1. Al₂ZnSeTe₃ in P1, [001] axis strained by -2.25%, remaining dimensions unchanged: r2SCAN meta-GGA (remark: without LO-TO splitting) highest phonon wavenumber at q = 0 (without LO–TO splitting) 354 cm-1
2. W₅Mo in C2/m: GGA-PBEsol (remark: without LO-TO splitting) highest phonon wavenumber at q = 0 (without LO–TO splitting) 251 cm-1
3. GaHf₃N₂ in Immm: GGA-PBEsol (remark: without LO-TO splitting) highest phonon wavenumber at q = 0 (without LO–TO splitting) 511 cm-1
4. GaAl₂Ag₃Sc₃Li₃ in Imm2, -1% equibiaxial strain in (001): GGA-PBEsol (remark: without LO-TO splitting) highest phonon wavenumber at q = 0 (without LO–TO splitting) 403 cm-1
5. MgIn2Se4 in I-42m, +1.6% biaxial strain in the (110) plane, other dimensions held: HISS (remark: without LO-TO splitting) highest phonon wavenumber at q = 0 (without LO–TO splitting) 275 cm-1
6. δ-AuSn in P63/mmc: HSE06 hybrid DFT (remark: doubtful: the k-mesh, or the interpolation on it, may be too coarse; without LO-TO splitting) highest phonon wavenumber at q = 0 (without LO–TO splitting) 154 cm-1
7. Sr2ZnAl7 in P-4m2: GGA-PBEsol (remark: without LO-TO splitting) highest phonon wavenumber at q = 0 (without LO–TO splitting) 374 cm-1
8. BaNa₂P₂ in I4/mmm: PET-OMAD-S (machine-learned potential) (remark: without LO-TO splitting) highest phonon wavenumber at q = 0 (without LO–TO splitting) 407 cm-1
9. chalcopyrite MgSiAs₂ in I4̄2d: GGA-PBEsol (remark: without LO-TO splitting) highest phonon wavenumber at q = 0 (without LO–TO splitting) 389 cm-1
10. HfSr₂Se₄ in Pbam: r2SCAN meta-GGA (remark: without LO-TO splitting) highest phonon wavenumber at q = 0 (without LO–TO splitting) 212 cm-1
11. Bi₂Eu₃ in P3̄m1: HSE06 hybrid DFT (remark: without LO-TO splitting) highest phonon wavenumber at q = 0 (without LO–TO splitting) 100 cm-1
12. Cd₃Ba₃SbAs₂H₃ in R3: HSEsol (remark: without LO-TO splitting) highest phonon wavenumber at q = 0 (without LO–TO splitting) 1083 cm-1